DFT results

Y<sub>8</sub>P<sub>3</sub>S<sub>4</sub> (space group #12), neutral P-site vacancy (site 1 of 2), 30-atom cell by HSE => DOS near E<sub>F</sub> (about ±0.4 eV) 0.352 states/eV per atom
Ta<sub>2</sub>CrS<sub>6</sub> (space group #12), neutral S-site vacancy (next to 1 Cr and 2 Ta), 36-atom cell by rVV10 => DOS near E<sub>F</sub> (about ±0.4 eV) 0.283 states/eV per atom, spin polarisation in the vicinity of the Fermi level -33.99 %, net spin magnetisation per cell 8.046 Bohr magnetons, maximum spin magnetic moment on a single atom 2.487 Bohr magnetons
BaLaNi<sub>2</sub>As<sub>2</sub> (space group #164), substitutional Sn on the As site, 1 in 8 by GGA-PBEsol => DOS near E<sub>F</sub> (about ±0.4 eV) 0.726 states/eV per atom
Fe<sub>2</sub>Al<sub>3</sub>Si (space group #227) by GGA-PBEsol => DOS near E<sub>F</sub> (about ±0.4 eV) 0.601 states/eV per atom
Sr<sub>2</sub>Rh<sub>4</sub>CuSb<sub>3</sub> (space group #21), substitutional Pt on the Rh site (site 1 of 3), 1 in 12 by HSE => DOS near E<sub>F</sub> (about ±0.4 eV) 0.459 states/eV per atom
Ba<sub>2</sub>SrPt<sub>7</sub>B<sub>2</sub> (space group #12), neutral Ba-site vacancy, 36-atom cell by r²SCAN => DOS near E<sub>F</sub> (about ±0.4 eV) 0.270 states/eV per atom
Sr<sub>2</sub>Pd<sub>4</sub>InAs<sub>3</sub> (space group #21), substitutional Pt on the Pd site (site 1 of 3), 1 in 12 by MVS => DOS near E<sub>F</sub> (about ±0.4 eV) 0.511 states/eV per atom
MnWN<sub>2</sub> (space group #194) by LDA => DOS near E<sub>F</sub> (about ±0.4 eV) 0.459 states/eV per atom, spin polarisation in the vicinity of the Fermi level -1.93 %, maximum spin magnetic moment on a single atom 2.224 Bohr magnetons
Heusler TiCo2Al (space group Fm-3m), Ta substituting for Co, 25% Ta by GGA-PBEsol => DOS near E<sub>F</sub> (about ±0.4 eV) 0.931 states/eV per atom, net spin magnetisation per cell 0.000 Bohr magnetons, maximum spin magnetic moment on a single atom 0.000 Bohr magnetons
Nb<sub>4</sub>MoSi<sub>3</sub> (space group #15), neutral Mo-site vacancy, 32-atom cell by r²SCAN => DOS near E<sub>F</sub> (about ±0.4 eV) 0.574 states/eV per atom
ZrRu17 (space group P-6m2), far pair by rev-vdW-DF2 => DOS near E<sub>F</sub> (about ±0.4 eV) 0.898 states/eV per atom
Hf3TiC4 (space group C2/m) by GGA-PBEsol => DOS near E<sub>F</sub> (about ±0.4 eV) 0.157 states/eV per atom
Mn<sub>12</sub>Co<sub>4</sub>Al<sub>15</sub>Ge (space group #107) by r²SCAN+rVV10 => DOS near E<sub>F</sub> (about ±0.4 eV) 0.462 states/eV per atom, spin polarisation in the vicinity of the Fermi level -28.04 %, maximum spin magnetic moment on a single atom 2.883 Bohr magnetons
TiPt<sub>2</sub>Cu (space group #123), substitutional Zn on the Cu site, 1 in 8 by r²SCAN+rVV10 => DOS near E<sub>F</sub> (about ±0.4 eV) 0.424 states/eV per atom
WMo<sub>14</sub>Al (space group #123) by HSE12 => DOS near E<sub>F</sub> (about ±0.4 eV) 0.402 states/eV per atom
Ni2B (space group I4/mcm), Cl substituting for B, 1 in 8 by HSE03 => DOS near E<sub>F</sub> (about ±0.4 eV) 0.349 states/eV per atom